Computed values

barium magnesium carbonate (BaMg(CO3)2) in R-3, No. 148, Mg vacancy defect (Vac_Mg), at the chemical potential limit most favorable to the defect by r2SCAN with HSE06 band edges -> formation energy ΔE_f with the Fermi level at the center of the bandgap -0.05 eV
Ti4CTe5 in C2/m, No. 12 by r2SCAN+rVV10 -> average volume per atom 22.4 Å^3/atom
GaLaOS2 in Pbcm, No. 57, Mg dopant on a Ga site (Mg_Ga), at the chemical potential limit most favorable to the defect by r2SCAN with HSE06 band edges (remark: further charges may be stable) -> energy of formation for net charge -1 with the electron chemical potential at the VBM 1.60 eV
Bi3.571Sb0.429GeTe7 in P-3m1, random alloy by HSE06 -> calculated band gap bowing parameter -0.01 eV
MnPO4F (01-1) surface in P-1, No. 2, terminated by a half-occupied layer of O over P, a half-occupied layer of O and 2 O, from the bulk band edges by HSE06 -> ionization energy 9.01 eV
zirconium diphosphide (ZrP2) in Pnma, No. 62 by r²SCAN -> shortest P–P bond length 2.36 Å, distance between the nearest zirconium and phosphorus atoms 2.71 Å
Mo3Te2Se2S2 (0001) surface in P3m1, No. 156, terminated by S over Mo, S and Te by r2SCAN+rVV10 -> work function Φ 5.16 eV
ordered W0.5Mo0.5S2 (010) surface in Amm2, No. 38, terminated by 2 S over WMo, from the bulk band edges by r2SCAN+rVV10 -> ionization energy 5.42 eV
Al3Dy (01-12) surface in R-3m, No. 166, terminated by 2 Al over DyAl and, on the other side, terminated by Al over Dy by r²SCAN -> averaged surface energy E_surf 1.30 J m⁻², mean tensile surface stress τ (in-plane average) 1.4 N/m
Cd4Te3S in Pmn21, (110) surface, ending in Te over Cd and Te, from the bulk band edges by HSE06 -> ionization energy 5.90 eV
Sr4SnSe5 in I4, (100) surface, ending in half a plane of SnSe over SrSe by r2SCAN+rVV10 -> displacement of surface tin atoms away from the middle of the slab -0.24 Å, displacement of surface selenium atoms away from the middle of the slab -0.03 Å
chalcopyrite CuAlSe2 in I-42d, Cr on Cu's site by HSE06 -> (0/1+) level relative to the valence band maximum 0.79 eV, (0/1+) level's depth below the conduction band minimum 1.49 eV